Simulation summary

formula; space group; case; method; remark; apparent carrier density from the size of the mean Hall coefficient at 295 K [×10²² cm⁻³]; Hall mobility at 295 K per nm of mean free path [cm²/(V s)]
Pt3Si; Pnma; r2SCAN structure, axes c < a < b; r²SCAN + Boltzmann transport with a constant mean free path; "this method missed its lab check; the bands' parts of the mean Hall coefficient nearly cancel, so unequal scattering could change even its sign"; 1.23; 1.78
La4Al5Br2; Cmmm; r²SCAN meta-GGA geometry, axes labelled b, a, c from longest to shortest; r²SCAN + Boltzmann transport with a constant mean free path; "this method missed its lab check; so anisotropic that a polycrystal's value can lie far from the mean"; 0.884; 1.45